Computed values

## Al5GaP5As [Pmm2], +6.75% shear strain between [001] and [010]
DFT-LDA results
mean electron effective mass: 0.32 m_e

## oxygen (O) [C2/m], at 6 GPa
rev-vdW-DF2 results
mean electron effective mass: 1.16 m_e

## C2H4S2 [Pna21], +1.5% shear strain between [010] and [100]
r2SCAN+D3(BJ) results
remark: doubtful: the cell may not be fully relaxed
mean electron effective mass: 2.37 m_e

## Pt2S4Te2Ti [C2/m]
MVS results
remark: doubtful: the gap is so narrow that the bands may be inverted
mean electron effective mass: 3.32 m_e

## O5RaSr4 [C2/m]
r2SCAN meta-GGA results
remark: doubtful
mean electron effective mass: 0.51 m_e

## LiRhSnTi [F-43m]
DFT-LDA results
mean electron effective mass: 0.87 m_e

## AgNaTe [Cmme]
TASK results
remark: doubtful
mean electron effective mass: 0.36 m_e

## C6H2B2Cl2Se4 [P-1]
r2SCAN+D3(BJ)-ATM results
mean electron effective mass: 1.18 m_e

## NaLiTa2S4 [P-3m1]
r2SCAN meta-GGA results
mean electron effective mass: 0.53 m_e

## As2O3 [R3m], -2% uniaxial strain along [1-100]
GLLB-SC results
mean electron effective mass: 0.47 m_e

## Zn5CdS2Se4 [P1]
mBJ results
mean electron effective mass: 0.21 m_e

## Mg5S5SeSn [Pm]
DFT (PBEsol) results
mean electron effective mass: 0.33 m_e

## Br5Cs2Li2Na [P1]
r2SCAN meta-GGA results
mean electron effective mass: 0.39 m_e

## magnesium orthostannate (Mg2SnO4) [P-3m1]
SCAN results
mean electron effective mass: 0.35 m_e

## CaO8Sb2Sn [C2/m]
DFT (PBEsol) results
remark: doubtful: it relaxed to a cell whose proportions differ from the given one's by over 8%
mean electron effective mass: 0.24 m_e

## CsSbTe2 [R3m], +2.4% shear strain between [0001] and [11-20]
DFT (PBEsol) results
mean electron effective mass: 0.14 m_e

## AlGa4P5 [I-4m2]
r2SCAN meta-GGA results
remark: doubtful
mean electron effective mass: 0.34 m_e

## Al5P2AsSb2 [Imm2], at 6 GPa
TASK results
mean electron effective mass: 0.49 m_e

## alpha-tellurium dioxide [P41212], +3% biaxial strain in the (001) plane
SCAN+rVV10 results
mean electron effective mass: 0.88 m_e

## SnPtS4 [P3m1], -2% biaxial strain in the (0001) plane
DFT-LDA results
mean electron effective mass: 0.52 m_e

## CsSe2Ti [C2/c]
r2SCAN meta-GGA results
remark: doubtful
mean electron effective mass: 1.82 m_e

## Sn3S2Se4 [P3m1]
rev-vdW-DF2 results
mean electron effective mass: 0.30 m_e

## Bi2S2Te [R3m]
rev-vdW-DF2 results
mean electron effective mass: 0.23 m_e

## magnesium tetraboride (MgB4) [Pnma], +2.4% biaxial strain in the (100) plane, other dimensions held
DFT (PBEsol) results
mean electron effective mass: 0.43 m_e

## AtBr2I [Cmc21]
r2SCAN+D4 results
remark: doubtful
mean electron effective mass: 0.37 m_e

## O8Pb5Sr3 [I4mm], on the lattice of Ba3Pb5O8
r2SCAN meta-GGA results
mean electron effective mass: 0.95 m_e

## AgSbS2 [Pnma], +1% biaxial strain in the (010) plane
HSE06 hybrid DFT results
mean electron effective mass: 0.36 m_e

## AgGaO8Se2 [C2/m], +2.4% uniaxial strain along [001]
r2SCAN meta-GGA results
mean electron effective mass: 0.42 m_e

## calcium thioaluminate (CaAl2S4) [I422], +0.8% uniaxial strain along [100]
DFT (PBEsol) results
mean electron effective mass: 0.48 m_e

## HfO16Ti7 [P1], +1% uniaxial strain along [001]
GFN1-xTB (tight binding) results
remark: doubtful
mean electron effective mass: 3.40 m_e

## KAlSTe [I212121], on the lattice of AgAlSTe
HSE06 hybrid DFT results
mean electron effective mass: 0.41 m_e

## MgHgZnTe3 [Imm2]
HSE06 hybrid DFT results
mean electron effective mass: 0.11 m_e